Calculated properties

With DD-PBE0 on HSE06 geometries, we obtain for a substitutional Mn impurity at the Si site in 3C-CSi (3C polytype, charge -2, spin 5/2, about Td symmetry, nucleus: C with 4 Si at 1.88 to 1.89 Å, 5.66 Å from the atom with the most spin, mean of 4 alike) an isotropic HFCC for ¹³C of 0.69 MHz, a b(¹³C) (where A∥ = a + 2b) of 0.08 MHz and a ∫(ρ↑ − ρ↓) dV over the atom's Voronoi cell of 0.001 electrons. With DD-PBE0 on HSE06 geometries, we obtain for substitutional Be neighboring substitutional O in C (space group Fd-3m) (charge +1, spin 1/2, about Cs symmetry, nucleus: C with 3 C at 1.50 to 1.51 Å and 1 Be at 1.75 Å, with the most spin) an isotropic HFCC for ¹³C of 61.0 MHz, a b(¹³C) (where A∥ = a + 2b) of 36.5 MHz and a ∫(ρ↑ − ρ↓) dV over the atom's Voronoi cell of 0.293 electrons.